Simulation summary

Q: What does PBEsol ΔSCF on r2SCAN+rVV10 geometries give for an F atom (in C4F5; bonded to C, and to Hf of the surface) of reacted hexafluorobutadiene (split into C4F5 (on Hf and O) and F (on Hf)) on fluorinated monoclinic HfO2(001), with 7.6 bridging F per nm² (coverage 0.95 per nm²) (remark: its lab check passed, but had no case like this; one of several forms of this termination; the surface is metastable, as it has a lower form; other products may be lower)?
A: The core-level F 1s binding energy (from the vacuum level of the adsorbate-free surface, calibrated to one measured line) is 693.38 eV.

Q: What does PBEsol ΔSCF on r2SCAN+rVV10 geometries give for an F atom (bonded to Si; one of 4 alike) of intact adsorbed SiF4 on hydroxyl-terminated wurtzite ZnO(0001) with bridging OH at a surface density of 5.6 nm⁻² (0.92 nm⁻² coverage) (remark: its lab check passed, but had no case like this; the slab has an unscreened polarization field; the slab's own field lowers the top's lines by roughly 0.2 eV against the substrate's; a bond of the surface opens)?
A: The core-level F 1s binding energy (from the vacuum level of the adsorbate-free surface, calibrated to one measured line) is 689.92 eV.

Task: estimate the HSE06 ΔSCF on r2SCAN+rVV10 geometries result for a surface F atom (bonded to Al; level with the adsorbate-free surface's top heavy atom; F-Al 1.66 Å; one of 2 alike) beside reacted SiMe3Cl (split into C3H9Si (on F) and Cl (on Al)) on AlN(0001), with three F for every four top Al atoms (coverage 1.00 per nm²) (remark: its lab check passed, but had no case like this; the slab has an unscreened polarization field; the slab's own field lowers the top's lines by roughly 0.55 eV against the substrate's; other products may be lower).
Answer: core-level F 1s binding energy (from the vacuum level of the adsorbate-free surface, calibrated to one measured line) 690.25 eV

Task: estimate the r2SCAN ΔSCF on r2SCAN+rVV10 geometries result for an F atom (in a molecule with no bond to the surface; bonded to C; one of 3 alike) of intact adsorbed CF3COOH on trimethylsilylated α-cristobalite SiO2(101) (2.4 OSiMe3/nm², 2.4 OH/nm²) (0.61 nm⁻² coverage) (remark: its lab check passed, but had no case like this; one of several forms of this termination; at best metastable, as a reacted form is lower).
Answer: core-level F 1s binding energy (from the vacuum level of the adsorbate-free surface, calibrated to one measured line) 693.45 eV

Task: estimate the HSE06 ΔSCF on r2SCAN+rVV10 geometries result for an F atom (in F2S; bonded to S; F-S 1.57 Å) of reacted SF6 (split into F2S (on N) and 4 × F (on Si)) on clean β-Si3N4(0001) slab (0.67 nm⁻² coverage) (remark: its lab check passed, but had no case like this; the surface is metastable, as it has a lower form; other products may be lower).
Answer: core-level F 1s binding energy (from the vacuum level of the adsorbate-free surface, calibrated to one measured line) 692.82 eV